Calculated properties

Formula  Space group  Case  Theory  Remark  Result
ordered Hf0.5Zr0.5Si  P4/mmm  -  SevenNet-l3i5 (machine-learned potential)  -  volume per atom 20 Å^3/atom
In5N3As2  R3m  -  BEEF-vdW  doubtful  near-Fermi-level density of states (DOS, window half-width ≈ 0.2 eV) 0.103 states/eV per atom
intermetallic NbRu2Ni3Al4  P4mm  -  r²SCAN  -  near-Fermi-level density of states (DOS, window half-width ≈ 0.2 eV) 0.543 states/eV per atom
Ba2TiSnO6 (barium titanium tin oxide)  P4/mmm  +5.4% shear deformation between [001] and [110]  PBEsol0  -  calculated direct band gap 5.106 eV
ordered Mg0.5Zn1.5La  P4/mmm  +3% shear deformation between [110] and [001]  r²SCAN+SOC  -  near-Fermi-level density of states (DOS, window half-width ≈ 0.2 eV) 0.761 states/eV per atom; E_strained − E_unstrained 1.951 meV/atom; shearing stress 0.909 GPa
MoNi2Si2 (molybdenum nickel silicide)  I4/mmm  -  PBEsol  -  volume per atom 12 Å^3/atom
TiHfBiKO6  F-43m  -  PBEsol  -  ΔE_f -2.5 eV atom⁻¹
barium tetragermanate  P321  biaxially strained by +0.8% in the (11-20) plane  MACE-MPA-0 (machine-learned potential)  -  E_strained − E_unstrained 0.881 meV/atom; average in-plane stress (tensile positive) 1.267 GPa
TiNb15  Pm-3m  +2.4% biaxial strain in the (110) plane  vdW-DF-cx  -  near-Fermi-level density of states (DOS, window half-width ≈ 0.4 eV) 1.426 states/eV per atom
intermetallic SrMg2Cu  Cmcm  -  PBEsol  doubtful: the k-mesh, or the interpolation on it, may be too coarse  near-Fermi-level density of states (DOS, window half-width ≈ 0.2 eV) 0.554 states/eV per atom
intermetallic La3In2Ga  P-3m1  biaxially strained by +0.8% in the (11-20) plane  HISS+SOC  -  near-Fermi-level density of states (DOS, window half-width ≈ 0.2 eV) 0.334 states/eV per atom
intermetallic Fe2Co7Pt3  Cm  -  SevenNet-0 (machine-learned potential)  -  softest optical mode frequency at q = 0 (negative if unstable) 55.95 cm⁻¹